| crystal | space group | system | method | conduction band minimum below the vacuum level [eV] |
|---|---|---|---|---|
| (11-20)-oriented RbCoBiCl6 surface | No. 149 | 6.7-Å-thick slab | r2SCAN+rVV10 | 4.60 |